## Ni2AgAl3 (space group P3m1), (11-20) surface, 5.6 Å film
DFT (LDA) results
remark: doubtful
DOS near E_F (about ±0.2 eV): 0.707 states/eV per atom

## Mo1 Si4 Ti3 (space group Cmc21, orthorhombic), (010) surface plane, slab thickness = 9.9 Å
HISS+SOC results
DOS near E_F (about ±0.2 eV): 0.456 states/eV per atom

## Co4 Ga5 Rh1 (space group P4/mmm, tetragonal), (110) surface plane, slab thickness = 6.1 Å
DFT-HSE06 results
DOS near E_F (about ±0.2 eV): 0.215 states/eV per atom
largest atomic spin magnetic moment: 1.806 μB

## SrCu2As2, (100) film, about 11 Å thick (on the ordered crystal's own axes), with Pd for the outermost Cu
DFT-PBEsol results
DOS near E_F (about ±0.2 eV): 0.421 states/eV per atom

## In1 N1 Zr2 (space group R-3m, rhombohedral), (11-20) surface plane, slab thickness = 9.8 Å
DFT-PBEsol results
DOS near E_F (about ±0.2 eV): 0.439 states/eV per atom

## Ca4 Pd1 Pt2 (space group R-3m, rhombohedral), (0001) surface plane, slab thickness = 7.9 Å
DFT-PBEsol results
DOS near E_F (about ±0.2 eV): 0.338 states/eV per atom

## Ir5Pt (space group P4/mmm), (110) surface, 3.8 Å film
DFT-HSE06 results
remark: doubtful
DOS near E_F (about ±0.2 eV): 1.313 states/eV per atom

## B1 Ca3 Ir2 (space group C2/c, monoclinic), (100) surface plane, slab thickness = 4.5 Å
DFT-r2SCAN results
DOS near E_F (about ±0.2 eV): 0.431 states/eV per atom

## Ag1 Cu1 In1 Sc1 (space group F-43m, cubic), (110) surface plane, slab thickness = 9.2 Å
HSE12 results
DOS near E_F (about ±0.2 eV): 0.314 states/eV per atom

## Mo1 Pd5 (space group Cmmm, orthorhombic), (010) surface plane, slab thickness = 5.8 Å
DFT-HSE06 results
DOS near E_F (about ±0.2 eV): 0.634 states/eV per atom

## Hf5N4 (space group I4/m), (100) surface, 3.5 Å film
r2SCAN+D3(BJ) results
DOS near E_F (about ±0.2 eV): 0.590 states/eV per atom

## Au2 Bi1 Sn1, thin (001)-oriented layer, thickness ≈ 8 Å, indexed as {10-10} in the underlying hexagonal cell, Sb substituted for the outermost Bi
TASK results
DOS near E_F (about ±0.2 eV): 0.338 states/eV per atom

## Al3 Mo2 V2 (space group R-3m, rhombohedral), (0001) surface plane, slab thickness = 18.4 Å
DFT-r2SCAN results
DOS near E_F (about ±0.2 eV): 0.749 states/eV per atom

## Ba1 Ga4 (space group I4/mmm, tetragonal), (100) surface plane, slab thickness = 9.1 Å
DFT-HSE06 results
remark: doubtful
DOS near E_F (about ±0.2 eV): 0.478 states/eV per atom

## Cu2 Sc2 Zn3 (space group C2/m, monoclinic), (100) surface plane, slab thickness = 12.5 Å
DFT-r2SCAN results
DOS near E_F (about ±0.2 eV): 0.657 states/eV per atom

## Nb1 Te8 V3 (space group R-3m, rhombohedral), two-dimensional crystal, number of layers: 2
DFT (LDA) results
DOS near E_F (about ±0.2 eV): 0.427 states/eV per atom
spin polarization near the Fermi level: -1.25 %
largest atomic spin magnetic moment: 1.208 μB

## TiIrAu, (100) film, about 13 Å thick (on the ordered crystal's own axes), with Pt for the outermost Au
DFT-HSE06 results
remark: doubtful
DOS near E_F (about ±0.2 eV): 0.477 states/eV per atom

## Ca3 Mg4 (space group P63/m, hexagonal), (0001) surface plane, slab thickness = 8.2 Å
rMS-RPBEl results
DOS near E_F (about ±0.2 eV): 0.868 states/eV per atom

## Ir1 Pd8 (space group I4/mmm, tetragonal)
DFT-r2SCAN results
DOS near E_F (about ±0.2 eV): 1.925 states/eV per atom

## Cr3 Rh7 (space group C2/m, monoclinic), (110) surface plane, slab thickness = 14.4 Å
DFT-r2SCAN results
remark: not the ground state; doubtful
DOS near E_F (about ±0.2 eV): 1.022 states/eV per atom
spin polarization near the Fermi level: 35.78 %

## SrPd2Bi (space group Pna21), (010) surface, 9.7 Å film
DFT-PBEsol results
DOS near E_F (about ±0.2 eV): 0.544 states/eV per atom

## Ag2 Au7 In2 (space group C2/m, monoclinic), (110) surface plane, slab thickness = 6.2 Å
DFT-HSE06 results
remark: doubtful: the cells may differ in a second way, such as a distortion that only some of them made, so their differences needn't come from the stated change
DOS near E_F (about ±0.2 eV): 0.289 states/eV per atom

## Al1 Au2 Mg1 Zn1 (space group P3m1, trigonal), (11-20) surface plane, slab thickness = 4.4 Å
DFT-PBEsol results
DOS near E_F (about ±0.2 eV): 0.439 states/eV per atom

## CeRuSi3 (space group I4mm), (100) surface, 4.1 Å film
r2SCAN+SOC results
DOS near E_F (about ±0.2 eV): 1.441 states/eV per atom

## C2 In2 Ta1 Ti3 (space group P3m1, trigonal), (11-20) surface plane, slab thickness = 7.8 Å
DFT-r2SCAN results
DOS near E_F (about ±0.2 eV): 0.637 states/eV per atom

## Ag4 Ge2 Sr1 (space group Cmmm, orthorhombic), (100) surface plane, slab thickness = 6.6 Å
HISS results
DOS near E_F (about ±0.2 eV): 0.365 states/eV per atom

## Fe1 P1 Re1, thin (010)-oriented layer, ≈8 Å thick, Fe → Cr substitution at the outermost Fe sites
DFT-PBEsol results
DOS near E_F (about ±0.2 eV): 0.872 states/eV per atom
spin polarization near the Fermi level: 15.99 %
largest atomic spin magnetic moment: 2.475 μB

## Cl6 Cs2 Mn1 Tl1 (space group Fm-3m, cubic)
r2SCAN+rVV10 results
DOS near E_F (about ±0.2 eV): 0.207 states/eV per atom
spin polarization near the Fermi level: 100 %
largest atomic spin magnetic moment: 4.046 μB

## Mo3 Ta1 Ti1 (space group Fmm2, orthorhombic), (010) surface plane, slab thickness = 9.1 Å
DFT-HSE06 results
DOS near E_F (about ±0.2 eV): 0.666 states/eV per atom

## Ag1 Ca3 Mg2 (space group P4/mmm, tetragonal)
r2SCAN+D3(BJ) results
DOS near E_F (about ±0.2 eV): 0.747 states/eV per atom

## ZrAu3 (space group Pmmn), (100) surface, 9.6 Å film
DFT-HSE06 results
DOS near E_F (about ±0.2 eV): 0.513 states/eV per atom

## AuAg2 (space group Immm), (100) surface, 8.5 Å film
DFT-HSE06 results
remark: doubtful
DOS near E_F (about ±0.2 eV): 0.236 states/eV per atom